Calculated properties

Within r2SCAN-D4//ωB97X-D3(BJ), gaseous SbH2(SiMe3) (name: dihydrido(trimethylsilyl)antimony) (remark: not checked against measurements) is found to have a vertical ionisation energy (VIE) of 8.37 eV and an adiabatic ionisation potential (AIP) of 7.78 eV.
gaseous Ga(OiPr) (name: isopropoxogallium) was studied in PBE0-D3(BJ)//ωB97X-D3(BJ) (remark: not checked against measurements), where its vertical ionisation energy (VIE) equals 8.87 eV and its adiabatic ionisation potential (AIP) equals 8.65 eV.
Within PBE0-D3(BJ)//ωB97X-D3(BJ), gaseous Mo(iPrCp) (name: (isopropylcyclopentadienyl)molybdenum) is found to have a vertical ionisation energy (VIE) of 5.92 eV.
Within CCSD(T)//ωB97X-D3(BJ), gaseous SiCl2(NCO) (name: dichloro(isocyanato)silicon) (remark: not checked against measurements) is found to have a vertical ionisation energy (VIE) of 8.94 eV, an adiabatic ionisation potential (AIP) of 7.62 eV, an EA (vertical) of 1.90 eV, an electron affinity (adiabatic) of 2.93 eV and an anion vertical electron detachment energy (VEDE) of 3.83 eV.
Within r2SCAN-D4//ωB97X-D3(BJ), gaseous V(O)H (name: hydridooxovanadium) (remark: not checked against measurements) is found to have a vertical ionisation energy (VIE) of 8.45 eV, an adiabatic ionisation potential (AIP) of 8.09 eV, an EA (vertical) of 1.24 eV, an electron affinity (adiabatic) of 1.35 eV and an anion vertical electron detachment energy (VEDE) of 1.44 eV.
gaseous MoCpH (name: (cyclopentadienyl)hydridomolybdenum) was studied in PBE0-D3(BJ)//ωB97X-D3(BJ) (remark: not checked against measurements; a ground state's spin is unsure), where its vertical ionisation energy (VIE) equals 6.50 eV, its adiabatic ionisation potential (AIP) equals 6.26 eV, its EA (vertical) equals 0.43 eV and its electron affinity (adiabatic) equals 0.87 eV.
Within B2GP-PLYP-D3(BJ)//ωB97X-D3(BJ), gaseous Zn(NHtBu)2 (name: bis(tert-butylamido)zinc) (remark: not checked against measurements) is found to have a vertical ionisation energy (VIE) of 7.90 eV and an adiabatic ionisation potential (AIP) of 7.59 eV.
Within PBE0-D3(BJ)//ωB97X-D3(BJ), gaseous GaMe2(SiMe3) (name: dimethyl(trimethylsilyl)gallium) (remark: not checked against measurements) is found to have a vertical ionisation energy (VIE) of 8.07 eV, an adiabatic ionisation potential (AIP) of 7.25 eV, an electron affinity (adiabatic) of 0.21 eV and an anion vertical electron detachment energy (VEDE) of 0.88 eV.
Within ωB97M-V//ωB97X-D3(BJ), gaseous Ru(cod)(CO)3 (name: tricarbonyl(1,5-cyclooctadiene)ruthenium) (remark: not checked against measurements) is found to have a vertical ionisation energy (VIE) of 7.52 eV, an adiabatic ionisation potential (AIP) of 6.60 eV, an electron affinity (adiabatic, anion rearranged) of 0.30 eV and an anion vertical detachment energy (after anion rearrangement) of 1.54 eV.
gaseous VOCl2 (name: dichlorooxovanadium) was studied in CCSD(T)//ωB97X-D3(BJ) (remark: not checked against measurements; a large triples correction), where its vertical ionisation energy (VIE) equals 9.97 eV and its adiabatic ionisation potential (AIP) equals 9.67 eV.
Within r2SCAN-D4//ωB97X-D3(BJ), gaseous MnCp (name: (cyclopentadienyl)manganese) is found to have a vertical ionisation energy (VIE) of 7.05 eV and an adiabatic ionisation potential (AIP) of 6.86 eV.
Within B2GP-PLYP-D3(BJ)//ωB97X-D3(BJ), gaseous Ir(PF3)2 (name: bis(trifluorophosphine)iridium) (remark: not checked against measurements; spin-contaminated) is found to have a vertical ionisation energy (VIE) of 8.35 eV.
Within ωB97M-V//ωB97X-D3(BJ), gaseous SeI3 (name: selenium triiodide) (remark: not checked against measurements) is found to have a vertical ionisation energy (VIE) of 8.17 eV, an adiabatic ionisation potential (AIP) of 7.52 eV and an electron affinity (adiabatic) of 3.82 eV.
gaseous IrOCl3 (name: trichlorooxoiridium) was studied in B2GP-PLYP-D3(BJ)//ωB97X-D3(BJ) (remark: not checked against measurements; spin-contaminated), where its vertical ionisation energy (VIE) equals 10.04 eV.
Within B2GP-PLYP-D3(BJ)//ωB97X-D3(BJ), gaseous BF3(thf) (name: trifluoro(tetrahydrofuran)boron) (remark: not checked against measurements) is found to have a vertical ionisation energy (VIE) of 11.75 eV and an adiabatic ionisation energy (cation relaxes to weakly associated fragments) of 9.86 eV.
gaseous Ir(CO)(PH3) (name: carbonyl(phosphine)iridium) was studied in PBE0-D3(BJ)//ωB97X-D3(BJ) (remark: not checked against measurements), where its vertical ionisation energy (VIE) equals 7.69 eV and its anion vertical electron detachment energy (VEDE) equals 1.80 eV.
Within PBE0-D3(BJ)//ωB97X-D3(BJ), gaseous Bi(SiH3) (name: (silyl)bismuth) (remark: not checked against measurements) is found to have a vertical ionisation energy (VIE) of 7.77 eV, an adiabatic ionisation potential (AIP) of 7.62 eV, an EA (vertical) of 1.49 eV, an electron affinity (adiabatic) of 1.58 eV and an anion vertical electron detachment energy (VEDE) of 1.63 eV.
Within PBE0-D3(BJ)//ωB97X-D3(BJ), gaseous BMeBr (name: bromo(methyl)boron) (remark: not checked against measurements) is found to have a vertical ionisation energy (VIE) of 8.02 eV, an EA (vertical) of 0.18 eV, an electron affinity (adiabatic) of 0.62 eV and an anion vertical electron detachment energy (VEDE) of 1.30 eV.
gaseous ReOCl2 (name: dichlorooxorhenium) was studied in PBE0-D3(BJ)//ωB97X-D3(BJ) (remark: not checked against measurements), where its vertical ionisation energy (VIE) equals 9.01 eV, its EA (vertical) equals 1.75 eV, its electron affinity (adiabatic) equals 1.86 eV and its anion vertical electron detachment energy (VEDE) equals 1.99 eV.
Within PBE0-D3(BJ)//ωB97X-D3(BJ), gaseous Ta(NEt)I3 (name: (ethylimido)triiodotantalum) (remark: not checked against measurements) is found to have a vertical ionisation energy (VIE) of 8.73 eV, an adiabatic ionisation potential (AIP) of 8.61 eV and an electron affinity (adiabatic) of 1.64 eV.
Within CCSD(T)//ωB97X-D3(BJ), gaseous SiH2(NMe3) (name: dihydrido(trimethylamine)silicon) (remark: not checked against measurements) is found to have a vertical ionisation energy (VIE) of 7.23 eV and an adiabatic ionisation potential (AIP) of 6.60 eV.
Within ωB97M-V//ωB97X-D3(BJ), gaseous Pt(OAc)2 (name: bis(acetato)platinum) (remark: not checked against measurements) is found to have a vertical ionisation energy (VIE) of 9.00 eV, an adiabatic ionisation potential (AIP) of 8.80 eV and an electron affinity (adiabatic) of 1.43 eV.
gaseous SiFBr3 (name: tribromofluorosilane) was studied in CCSD(T)//ωB97X-D3(BJ), where its vertical ionisation energy (VIE) equals 11.04 eV and its adiabatic ionisation potential (AIP) equals 10.68 eV.
gaseous Pt(PF3)2 (name: bis(trifluorophosphine)platinum) was studied in r2SCAN-D4//ωB97X-D3(BJ) (remark: not checked against measurements), where its vertical ionisation energy (VIE) equals 9.25 eV, its adiabatic ionisation potential (AIP) equals 8.71 eV, its EA (vertical) equals 0.81 eV, its electron affinity (adiabatic) equals 1.24 eV and its anion vertical electron detachment energy (VEDE) equals 1.54 eV.
Within r2SCAN-D4//ωB97X-D3(BJ), gaseous ZnHEt (name: ethylhydridozinc) (remark: not checked against measurements) is found to have a vertical ionisation energy (VIE) of 9.14 eV and an adiabatic ionisation potential (AIP) of 8.60 eV.
gaseous Ga(O)Me (name: methyloxogallium) was studied in B2GP-PLYP-D3(BJ)//ωB97X-D3(BJ) (remark: not checked against measurements), where its vertical ionisation energy (VIE) equals 9.67 eV, its adiabatic ionisation potential (AIP) equals 9.38 eV, its electron affinity (adiabatic) equals 0.47 eV and its anion vertical electron detachment energy (VEDE) equals 1.31 eV.
Within B2GP-PLYP-D3(BJ)//ωB97X-D3(BJ), gaseous Ta(NH2)5 (name: pentaamidotantalum) (remark: not checked against measurements) is found to have a vertical ionisation energy (VIE) of 8.36 eV, an adiabatic ionisation potential (AIP) of 7.59 eV, an electron affinity (adiabatic) of -0.08 eV and an anion vertical electron detachment energy (VEDE) of 0.41 eV.
gaseous GaOCl (name: chlorooxogallium) was studied in B2GP-PLYP-D3(BJ)//ωB97X-D3(BJ) (remark: not checked against measurements), where its vertical ionisation energy (VIE) equals 10.48 eV, its adiabatic ionisation potential (AIP) equals 10.23 eV, its EA (vertical) equals 0.74 eV, its electron affinity (adiabatic) equals 1.67 eV and its anion vertical electron detachment energy (VEDE) equals 2.78 eV.
Within B2GP-PLYP-D3(BJ)//ωB97X-D3(BJ), gaseous AgCl(NH3) (name: amminechlorosilver) (remark: not checked against measurements) is found to have a vertical ionisation energy (VIE) of 9.17 eV, an adiabatic ionisation potential (AIP) of 9.14 eV, an EA (vertical) of 0.41 eV, an adiabatic EA (anion relaxes to weakly associated fragments) of 0.47 eV and a vertical detachment energy (VDE) of the anion as a loosely bound fragment complex of 1.84 eV.
gaseous CHFI (name: fluoroiodomethyl radical) was studied in B2GP-PLYP-D3(BJ)//ωB97X-D3(BJ) (remark: not checked against measurements), where its vertical ionisation energy (VIE) equals 8.60 eV, its EA (vertical) equals 0.34 eV, its electron affinity (adiabatic) equals 1.47 eV and its anion vertical electron detachment energy (VEDE) equals 2.58 eV.
gaseous SeH(NH2) (name: amidohydridoselenium) was studied in ωB97M-V//ωB97X-D3(BJ) (remark: not checked against measurements), where its vertical ionisation energy (VIE) equals 9.29 eV, its adiabatic ionisation potential (AIP) equals 8.38 eV, its adiabatic EA (anion relaxes to weakly associated fragments) equals 0.13 eV and its vertical detachment energy (VDE) of the anion as a loosely bound fragment complex equals 2.49 eV.
gaseous InHI (name: hydridoiodoindium) was studied in r2SCAN-D4//ωB97X-D3(BJ) (remark: not checked against measurements), where its vertical ionisation energy (VIE) equals 7.98 eV, its adiabatic ionisation potential (AIP) equals 7.17 eV and its electron affinity (adiabatic) equals 2.21 eV.